DFT results

Au1 Pd1 (R$\bar{3}$m, No. 166), silver substitutional on gold (Ag$_{Au}$), biaxially strained by +0.8% in the (0001) plane ({111} in cubic notation), 12.5% replaced by silver by DFT (PBEsol) -> lattice constant a 2.840 Å, lattice constant c 13.60 Å, mean distance from the doped site to its 12 nearest neighbours 2.818 Å, change in volume per atom -0.112 %
Al1 Ga1 N2 (P3m1, No. 156), -2% biaxial strain in the (0001) plane by DFT (PBEsol) -> lattice constant a 3.083 Å, lattice constant c 5.147 Å
VCoSi (F-43m) by DFT (PBE) -> lattice constant a 5.419 Å
anatase (titanium dioxide), antimony substitutional on titanium (Sb$_{Ti}$), 25% Sb doping by r2SCAN meta-GGA -> lattice constant a 3.847 Å, lattice constant c 9.794 Å, mean distance from the doped site to its 6 nearest neighbours 2.013 Å, change in volume per atom 5.421 %
Hf2 O8 Si1 Ti1 (I$\bar{4}$m2, No. 119) by DFT (PBE) -> lattice constant a 6.714 Å, lattice constant c 6.203 Å, density 6.661 g/cm³, mean distance to the nearest neighbour 1.792 Å, mean distance from Hf to its 4 nearest neighbours 2.127 Å
S1 Se1 Si1 (P1, No. 1) by DFT (PBEsol) -> lattice constant a 5.912 Å, lattice constant b 6.008 Å, lattice constant c 8.009 Å
1T-iridium ditelluride by PBE+D3(BJ) -> lattice constant a 3.939 Å, lattice constant c 5.291 Å, density 10.45 g/cm³, mean distance to the nearest neighbour 2.657 Å, mean spacing of the layers 5.291 Å [observed: a = 3.93, c = 5.393 Å (CdI2 type), density 10.3 g/cm³ (X-ray density)]
Al1 Ga1 Se4 Zn1 (I$\bar{4}$, No. 82), cadmium substitutional on gallium (Cd$_{Ga}$), 1-in-5 replacement by r2SCAN meta-GGA -> lattice constant a 5.550 Å, lattice constant c 11.08 Å, mean distance from the doped site to its 4 nearest neighbours 2.618 Å, change in volume per atom 0.659 %
Al2 Cu3 Pt5 (C2/m, No. 12), gold substitutional on platinum (Au$_{Pt}$) (next to 6 Cu and 6 Pt), 1-in-15 replacement by DFT (PBEsol) -> lattice constant a 4.837 Å, lattice constant b 13.94 Å, lattice constant c 4.433 Å, mean distance from the doped site to its 12 nearest neighbours 2.717 Å, change in volume per atom 0.602 %
MgCd2Zn2S5 (R3m), P substituting for S (site 2 of 5), 1 in 20 by r2SCAN meta-GGA -> lattice constant a 3.971 Å, lattice constant c 49.53 Å, mean distance from the doped site to its 4 nearest neighbours 2.460 Å, change in volume per atom 0.484 %
CsCl-type AlRh, manganese substitutional on aluminum (Mn$_{Al}$), 1-in-16 replacement by DFT (PBE) -> lattice constant a 3.005 Å, mean distance from the doped site to its 8 nearest neighbours 2.634 Å, change in volume per atom 0.304 %
SnGe (P3m1), Bi substituting for Ge (next to 4 Ge), 1 in 12 by DFT (PBE) -> lattice constant a 4.458 Å, lattice constant c 10.82 Å, mean distance from the doped site to its 4 nearest neighbours 2.849 Å, change in volume per atom 3.147 %
rock-salt yttrium nitride (Fm$\bar{3}$m, No. 225), phosphorus substitutional on nitrogen (P$_{N}$), 1-in-16 replacement by DFT (PBE) -> lattice constant a 4.959 Å, mean distance from the doped site to its 6 nearest neighbours 2.615 Å, change in volume per atom 3.369 %
S1 Te3 Zn4 (P$\bar{4}$3m, No. 215) by DFT (PBEsol) -> lattice constant a 5.894 Å
La5 Sb3 (P6$_3$/mcm, No. 193), zirconium substitutional on lanthanum (Zr$_{La}$) (8-fold site), 1-in-20 replacement by r2SCAN meta-GGA -> lattice constant a 9.538 Å, lattice constant c 6.619 Å, mean distance from the doped site to its 8 nearest neighbours 3.278 Å, change in volume per atom -1.806 %
CrF3 (R-3c), Fe substituting for Cr, 1 in 8 by r2SCAN meta-GGA -> lattice constant a 4.919 Å, lattice constant c 13.32 Å, mean distance from the doped site to its 6 nearest neighbours 1.924 Å, change in volume per atom 1.160 %